DFT results

compound; space group; functional; electron band mass [m0]
tetrafluoroammonium tetrafluoroborate ((NF₄)(BF₄)); Pbcm, #57; r²SCAN+rVV10; 4.10